DFT-r2SCAN run on KNa(IO3)2 (No. 146) finished: volumetric mass density = 4.02 g/cc, energy above the convex hull of competing phases = 18 meV atom⁻¹, cohesive energy per atom = 3.11 eV/atom
DFT-PBEsol run on NiAs-type NiBi finished: V/N = 18.9 Å³/atom
a calculation of effective masses (r2SCAN on HSE06's structure, without spin-orbit coupling) run on CuGa3As2Se2 (No. 115) finished: ⟨mh*⟩ = 0.63 mₑ, conduction-band density of states effective mass = 0.05 mₑ, smallest principal value of the conduction-band effective mass tensor = 0.05 mₑ, maximum directional electron effective mass = 0.07 mₑ, energy of the next band above the CBM at the same k-point, relative to the CBM = 1.16 eV, hole density-of-states effective mass = 1.44 mₑ
r2SCAN+rVV10 run on AsTeI (No. 62) finished: calculated electronic band gap = 0.86 eV
DFT-r2SCAN run on Ti3NiH (No. 131) (remark: the magnetic order is undecided) finished: maximum local magnetic moment = 0.39 Bohr magnetons, magnetization = 0.00 T, magnitude of the spin polarization at the Fermi level = 0.0 %, energy change from FM to the most stable non-FM ordering = -3 meV per magnetic atom
DFT-r2SCAN run on Eu2Os3B5 (No. 5) finished: magnetization M = 0.00 μ_B/atom
r2SCAN+D4 run on ScOI (Pmmn) finished: E_form = -2.82 eV/atom
DFT-r2SCAN run on BaSnO2 (No. 15) finished: maximum eigenvalue of the hole effective-mass tensor = 2.91 mₑ, splitting between the top two valence bands at the VBM = 0.78 eV, closest approach in energy of the next band to the lowest conduction band in the vicinity of the CBM = 0.91 eV, minimum energy spacing between the highest and second-highest valence bands near the band edge = 0.39 eV
an optimally tuned hybrid with spin-orbit coupling run on KAgI2 (No. 36) finished: calculated electronic band gap = 4.54 eV
r2SCAN+rVV10 run on ordered Ta0.5Nb0.5S3 (No. 2) finished: conduction-band density of states effective mass = 1.15 mₑ, smallest principal value of the conduction-band effective mass tensor = 0.28 mₑ, maximum directional electron effective mass = 3.06 mₑ, energy of the next band above the CBM at the same k-point, relative to the CBM = 0.25 eV, hole density-of-states effective mass = 5.35 mₑ, hole effective mass in the lightest direction = 1.18 mₑ
DFT-r2SCAN run on Sc3Mg5 (Im-3m) finished: E_form = -0.04 eV/atom
DFT-PBEsol run on CaLaIn2 (No. 139) finished: ω_log = 10.1 meV, λ × mean-squared phonon energy = 47 meV²
DFT-r2SCAN run on WNi4P16 (No. 15), wavelength: 633, thickness: 10 finished: mean absorption cross section per unit volume of a small sphere in water at wavelengths from 400 to 700 nm = 9.1 μm² per μm³, mean absorption cross section per unit volume of a small sphere in water at wavelengths from 700 to 1350 nm = 5.4 μm² per μm³, imaginary part of the interband dielectric function averaged over 800–2500 nm = 27.2
r2SCAN+D4 run on LiAg(CO3)2 (P-1) finished: V/N = 10.1 Å³/atom
r2SCAN+rVV10 run on RbAuI2Br2 (P21/c) finished: E_form = -0.76 eV/atom
DFT-r2SCAN run on SrLuScO4 (No. 36) finished: conduction-band density of states effective mass = 0.82 mₑ, smallest principal value of the conduction-band effective mass tensor = 0.49 mₑ, maximum directional electron effective mass = 1.49 mₑ, energy of the next band above the CBM at the same k-point, relative to the CBM = 0.49 eV, hole density-of-states effective mass = 4.83 mₑ, hole effective mass in the lightest direction = 1.16 mₑ